PET-OMAD-S (machine-learned potential) gives ordered In0.75Al0.25P0.5Sb0.5 (Pmm2, No. 25) an E_form of -0.1 eV/atom.
BLYP predicts that MnCoPtNi (Pmmm) has an E_form of -0.2 eV/atom.
WC gives TiPt2NiSi4 (Pm) (remark: doubtful: it includes the strain energy of another functional's geometry) an E_form of -0.6 eV/atom.
PBE gives K4Cl2IBr (P2/c) (2 + 2 superlattice) an E_form of -1.8 eV/atom.